First-principles data

clean strained-Si (001) surface (2×1, −3.0% in-plane strain), reaction SiH3CH3(g) → SiH2CH3* + H* (dissociative adsorption) at the two atoms of one dimer (bare Si and bare Si), surface supercell of 2.22 nm²; RPBE//r²SCAN+rVV10 (remark: r2SCAN+rVV10 missed its lab check on barriers); energy barrier measured from the adsorbed state 0.38 eV; TS energy vs. separated reactants 0.35 eV; backward reaction barrier 1.91 eV
germanium monolayer on silicon (001)-(2×1), hydrogen-passivated away from the reaction site, reaction Cl* + H* → HCl(g) (recombinative desorption; both atoms leave one Ge atom) with both atoms from the first of two neighbouring top atoms that aren't dimerised (GeH-Cl and GeH-H), surface supercell of 2.36 nm²; ωB97M-V//r²SCAN+rVV10 (remark: r2SCAN+rVV10 missed its lab check on barriers); reaction barrier 2.16 eV; reverse barrier from the adsorbed products 0.74 eV
InAs(110) clean surface, reaction N (adatom) + As (top layer) → N (top layer) + As (adatom) (an adatom's exchange into the top layer), surface supercell of 1.57 nm²; HSE06-D3(BJ)//r²SCAN+rVV10 (remark: not checked against measurements); energy barrier measured from an intermediate 1.14 eV; reverse barrier from an intermediate 1.18 eV
otherwise clean (10-10)-oriented GaN surface, reaction In(CH3)3(g) + NH2* → NH(In(CH3)2)* + CH4(g) (exchange with a surface group; the two bonds swap partners) at a surface Ga atom, H on an adjacent N, 1.32 nm² surface cell; r²SCAN+rVV10 (remark: not checked against measurements; a lower path may exist; other bonds change too); reaction barrier referenced to the starting point of the path 2.02 eV; TS energy vs. separated reactants -0.03 eV; reverse barrier from the adsorbed products 2.46 eV
Ge(100)-(2×1) with 0.5 ML OH and 0.5 ML H, one of each per dimer, every OH on the same side of the dimer row, reaction O-H* + ZrCl4 → O-ZrCl3* + HCl (first ligand exchange), surface supercell of 1.28 nm²; RPBE//r²SCAN+rVV10 (remark: r2SCAN+rVV10 missed its lab check on barriers); energy barrier measured from the adsorbed state 0.76 eV; TS energy vs. separated reactants 0.65 eV; reverse barrier from the adsorbed products 0.23 eV; E<sub>a</sub>,overall incl. desorption (largest energy increase from any state to a later one) 0.76 eV
amorphous InGaZnO<sub>4</sub> with 6.9 OH/nm², reaction O-H* + MoO2Cl2 → O-MoO2Cl* + HCl (first ligand exchange), surface supercell of 1.16 nm²; rev-vdW-DF2//r²SCAN+rVV10 (remark: r2SCAN+rVV10 missed its lab check on barriers; one patch of a glass that a learned potential made); energy barrier measured from the adsorbed state 0.70 eV; TS energy vs. separated reactants -0.76 eV; reverse barrier from the adsorbed products 0.29 eV; E<sub>a</sub>,overall incl. desorption (largest energy increase from any state to a later one) 0.73 eV
amorphous Al2O3 with 7.2 OH per nm², reaction C2H3O2* + H* → AcOH at a full inhibitor layer of acetic acid (bound by AcOH + OH* → C2H3O2* + H2O; 5.4 per nm²), 1.11 nm² cell; r²SCAN+rVV10 (remark: this method missed its lab check on layers' densities and losses; an unconfirmed saddle; one patch of a glass that a learned potential made; the slab has a lower form); activation energy barrier 1.75 eV
a-Si<sub>3</sub>N<sub>4</sub> with 4.3 NH<sub>2</sub>/nm² and 4.3 NH/nm², reaction NH2* + Si(nBu)(OH)3 → C4H11O3Si* + NH3 (Si(nBu)(OH)3 = butyltrihydroxysilane), supercell area of 1.16 nm²; r²SCAN+rVV10 (remark: this method missed its lab check on barriers; its edge-sharing tetrahedra may be unusually reactive; one patch of a glass that a learned potential made; the slab has a lower form); reaction barrier from the adsorbed state 1.10 eV; apparent activation energy relative to the separated reactants -0.35 eV
(101)-oriented alpha-cristobalite SiO<sub>2</sub> with a silanol number of 4.9 OH/nm2 (all single silanols), reaction O-SiH3* + H → O-SiH2* + H2 (hydrogen abstraction by a radical; following O-H* + SiH3(NiPr2) → O-SiH3* + HNiPr2; the grafted Si is bonded to one O of the surface), simulation cell of area 1.63 nm²; r²SCAN+rVV10 (remark: not checked against measurements); reaction barrier with respect to the adsorbed initial state 0.00 eV; energy of the transition state with respect to the infinitely separated reactants -0.09 eV; reverse barrier from the adsorbed products 0.60 eV; overall ΔE‡ including the desorption step (greatest rise from any state to any that follows it) 0.08 eV
amorphous HfO2 with 6.7 OH per nm², reaction OH* + HexSH → C6H13S* + H2O (HexSH = hexanethiol), 1.19 nm² cell; r²SCAN+rVV10 (remark: this method missed its lab check on barriers; a higher saddle may lie on the way; an approximate top, which may be no true saddle; one patch of a glass that a learned potential made); reaction barrier from the adsorbed state 0.34 eV; apparent activation energy relative to the separated reactants -0.90 eV
Cu2O(100) with 5.6 bridging OH per nm² (a model of copper's native oxide), reaction O-H* + Ru(C6H6)(chd) → O-Ru(C6H6)(chd·H)* (Ru(C6H6)(chd) = (benzene)(1,3-cyclohexadiene)ruthenium), 1.43 nm² cell; HSE06-D3(BJ)//r²SCAN+rVV10 (remark: r2SCAN+rVV10 missed its lab check on barriers; a lower path may exist); reaction barrier from the adsorbed state 1.70 eV; apparent activation energy relative to the separated reactants 0.63 eV
(0001) face of 4H-SiC with every outermost silicon atom terminated by a single OH, etch step (*C)3Si(OH) + HF(g) + H2O(g) → (*C)2SiF(OH) + *CH + H2O(g) (HF breaking the Si-C back bond, with H2O as the proton's relay), in-plane cell area of 0.98 nm²; r²SCAN+rVV10 (remark: this method missed its lab check on barriers; on the hexagonally stacked one of this polytype's two terraces); activation energy E<sub>a</sub> with respect to the adsorbed reactant state 3.75 eV; E<sub>TS</sub> (relative to separated reactants) 2.64 eV; reverse barrier from the adsorbed products 1.57 eV
Si(001)-(2×1) with all other surface sites capped by H, reaction Ge2H6(g) → GeH3* + GeH3* (dissociative adsorption; GeH3 goes to the Si atom and GeH3 to the As atom) at the two atoms of one dimer (bare Si and bare As), surface supercell of 2.36 nm²; RPBE//r²SCAN+rVV10 (remark: r2SCAN+rVV10 missed its lab check on barriers); energy barrier measured from the adsorbed state 0.50 eV; TS energy vs. separated reactants 0.87 eV; backward reaction barrier 0.66 eV; energetic span δE, max(E<sub>j</sub> − E<sub>i</sub>) with state j after state i 0.87 eV
W(110), with half a layer of O in threefold hollows (2×1), reaction Hf(NMe2)4 → C8H23HfN4* + H* (by C-H scission, on the surface's metal atoms; Hf(NMe2)4 = tetrakis(dimethylamido)hafnium), 1.13 nm² cell; optB88-vdW//r²SCAN+rVV10 (remark: r2SCAN+rVV10 missed its lab check on barriers; the adsorbed molecule has a nearly broken bond); reaction barrier from the adsorbed state 0.54 eV
clean Ru(0001) surface, reaction [C6H17N2Si]* + MoO2Cl2 → Cl* + [C6H17N2Si]MoO2Cl* at a full inhibitor layer of bis(dimethylamino)dimethylsilane (bound by SiMe2(NMe2)2 → SiC6H17N2* + ½ H2; 1.9 per nm²), supercell area of 1.57 nm²; rev-vdW-DF2//r²SCAN+rVV10 (remark: not checked against measurements; from a constrained structure, not a true saddle; the adsorbed precursor is ionized, so this holds only at about one per cell); reaction barrier from the adsorbed state 1.07 eV
clean (100) surface of TiN, reaction Ru(PhEt)(Et-chd) → Ru(PhEt)* + Et-chd* (Ru(PhEt)(Et-chd) = (1-ethyl-1,4-cyclohexadiene)(ethylbenzene)ruthenium) at a full inhibitor layer of ethanol (bound by EtOH → C2H5O* + ½ H2; 6.7 per nm²), supercell area of 1.78 nm²; rev-vdW-DF2//r²SCAN+rVV10 (remark: not checked against measurements; a surface atom is drawn up, over an unknown barrier; from a constrained structure, not a true saddle; its electronic state is in doubt); reaction barrier from the adsorbed state 6.92 eV